| Compound | Space group | System | Method | Remark | Result |
|---|---|---|---|---|---|
| TaNbCN | Pmm2 | - | SCAN | - | density of states within about 0.2 eV of the Fermi energy 0.501 states/eV per atom |
| rhombohedral LiZr4N4Cl4 | No. 166 | (0001) in-plane biaxial strain of +1.5%, no out-of-plane cell relaxation | LDA | - | density of states within about 0.4 eV of the Fermi energy 0.152 states/eV per atom |
| Y3ScIn2N6 | Pmmm | +3% biaxial strain in the (001) plane, other dimensions held | r²SCAN | doubtful | strain-induced change in total energy 29.45 meV/atom |
| SnSi3 | R3m | - | PBE | - | cell volume per atom 24 Å³/atom |